Q: What does HSE12s give for FeTeO₃F (P2₁/c, no. 14) (remark: not the ground state)?
A: The magnetic moment is 0.8 μ_B/atom.

Task: estimate the LDA result for the (11-20) surface of RuTlF6 (R-3m) (7.7 Å film).
Answer: magnetic moment 0.4 μ_B/atom